Task: estimate the DFT-r2SCAN result for Sc3PdAl3Sn2 in P-62m, no. 189.
Answer: R(450 nm) 44 %, R(550 nm) 48 %, R(633 nm) 56 % and R(650 nm) 55 %